{"formula": "rhombohedral Bi2 Na1 O6 Ta1", "sg": "R3, #146", "case": "R3 atomic arrangement with 46% mixed pairs", "xc": "MACE-MPA-0 (machine-learned potential)", "volume [Å³ per atom]": 15.1}
{"formula": "tetragonal Cu2 Lu1 O2 Sc1 Se2", "sg": "P4mm, #99", "case": "under 20 GPa", "xc": "PBEsol", "volume [Å³ per atom]": 12.8}
{"formula": "hexagonal Ga2 Pb1 Pt2", "sg": "P63/mmc, #194", "xc": "r2SCAN", "volume [Å³ per atom]": 19.4}
{"formula": "monoclinic Cu2 Fe2 O6 Te1", "sg": "C2/m, #12", "xc": "PBEsol", "volume [Å³ per atom]": 11.5}
{"formula": "orthorhombic Ca1 P2 Sr1 Zn1", "sg": "Cmc21, #36", "case": "-1% biaxial strain parallel to (001)", "xc": "HSE06", "volume [Å³ per atom]": 23.3}
{"formula": "cubic Ba1 Nb1 O6 Pb1 Ta1", "sg": "F-43m, #216", "xc": "LDA", "volume [Å³ per atom]": 13.1}
{"formula": "rhombohedral As4 Ga4 In1 P1", "sg": "R3m, #160", "case": "under 2 GPa", "xc": "GAM", "volume [Å³ per atom]": 24.3}
{"formula": "orthorhombic Al5 In1 P6", "sg": "C222, #21", "case": "-1.5% biaxial strain parallel to (001)", "xc": "GFN1-xTB (tight binding)", "volume [Å³ per atom]": 22.0}